Calculated properties

Within vdW-DF, AuLiPt$_{4}$Zn$_{6}$ (I4/mmm) is found to have a density of states within about 0.4 eV of the Fermi level of 0.217 states/eV per atom.

Within r2SCAN+D3(BJ), ordered Cs$_{0.5}$Rb$_{0.5}$KS (P4mm) is found to have an energy of formation of -1.31 eV per atom.

ordered Sn$_{0.25}$Si$_{0.75}$ (Imm2) (ε_[001] = +1.6%, uniaxial) was studied in r2SCAN, where its energy relative to the unstrained cell equals 2.545 meV/atom and its uniaxial stress, positive in tension equals 2.182 GPa.

Within PBEsol, CuIrSnZn (I-4m2) is found to have a density of states within about 0.2 eV of the Fermi level of 0.393 states/eV per atom, a mean Fermi velocity of 4.609 10⁵ m/s, a shear modulus (Hill average) of 60.15 GPa, a Young's modulus (Hill average) of 161.5 GPa, an elastic constant C11 of 220.5 GPa and an elastic constant C12 of 143.8 GPa.

FrLaS2 (P63/mmc) (on the lattice of FrLuS2) was studied in r2SCAN, where its lowest optical phonon at the zone centre (negative if imaginary) equals 44.36 cm⁻¹, its mean electronic relative permittivity equals 5.106, its long-wavelength refractive index (mean over directions) equals 2.260 and its birefringence (extraordinary less ordinary index) equals -0.067.

Within HSE06, AuCu$_{2}$Zn$_{3}$ (P4/mmm) is found to have a volume of 14.0 Å³ per atom.

ClIS (P1) was studied in HSE06+D3 (remark: without LO-TO splitting), where its top optical phonon equals 512 cm⁻¹.

Within LDA, CGe$_{3}$ (P3m1) (-2.4% biaxial strain parallel to (10-10)) is found to have a volume of 16.4 Å³ per atom.

Within PBEsol, AuCl$_{4}$Cs$_{5}$ (I4/mmm) is found to have an elastic Debye temperature of 119.5 K.

CrNbO$_{6}$Sr$_{2}$ (C2/m) (+3% uniaxial deformation along [010], cell otherwise fixed) was studied in CAM-B3LYP (remark: not the ground state), where its largest spin moment on one atom equals 2.580 μB, its energy relative to the unstrained cell equals 10.80 meV/atom and its uniaxial stress, positive in tension equals 9.162 GPa.

Within r2SCAN+D4, La2Ag2O5 (C2/m) (-4.5% biaxial strain in the (100) plane) is found to have a volume of 14.3 Å³ per atom.

Within LDA, ordered HfSi$_{0.5}$Ge$_{0.5}$ (Pmn2$_{1}$) is found to have a density of states within about 0.4 eV of the Fermi level of 0.279 states/eV per atom.